Calculated properties

Within r2SCAN meta-GGA, multilayer Ti3C2 MXene is found to have an interband ε_2 at 3 eV of 13 and an interband ε_2 at 5 eV of 10.